NbIrZn (F-43m); r²SCAN; mass per unit volume 10.73 g/cm³; decomposition energy ΔE_d (compound minus competing phases) 288 meV per atom; cohesive energy 5.20 eV atom⁻¹; N(E_F) 1.21 per eV per atom
Cs7NaPd4I24 (Cm, monoclinic); HSEsol; computed E_gap 1.36 eV
Ba3In2O5ClF (I4mm); r²SCAN; volume 18.7 Å³ per atom
antiperovskite Ca3PbO (Pm-3m), (110) surface; RPBE; non-dissociative CO adsorption energy with the RPBE functional -0.70 eV
Hf2ZrN4 (Pnma), (201) surface; r²SCAN+rVV10; semilocal ionization energy 5.45 eV; electron affinity (semilocal DFT) 4.03 eV
Sr2AlGe3(101) surface (Pnma, orthorhombic); r²SCAN; work function 3.10 eV
K4Zr5O12 (P-3m1, trigonal); r²SCAN+rVV10; mass per unit volume 4.37 g/cm³; decomposition energy ΔE_d (compound minus competing phases) -26 meV per atom; cohesive energy 6.46 eV atom⁻¹
Ag3Mn(IO3)6 (P-1); r²SCAN; modulus of rigidity (G) 21 GPa; Young's modulus 54 GPa
CdBeSe2 (Pna21); HSE06; computed E_gap 2.82 eV
MgHf4N5 (I4/m, tetragonal); PBEsol; net spin moment 0.00 μB/atom
Ca3ZnNi4(SO4)8(11-1) surface (C2/m, monoclinic); r²SCAN+U; surface energy per unit area 0.61 J m-2
Rb4LuBi(IO3)10 (C2, monoclinic); r²SCANh; E_f -0.84 eV atom⁻¹